Q: What does r2SCAN+rVV10 give for the band of the rock of CH3 bonded to C (mixed with the antisymmetric Hf-O stretch of O bonded to C and Hf; the 4th highest in wavenumber of 5 such; one mode per cell) at the reacting site after the step O-H* + Hf(OiPr)4 → O-Hf(OiPr)3* + iPrOH on α-cristobalite SiO2(101) with 4.9 single silanols per nm² (1.6 nm² cell) (remark: not checked against measurements; the product may have lower forms)?
A: The IR intensity per cell from the dynamic dipole normal to the surface is 5.8 km/mol.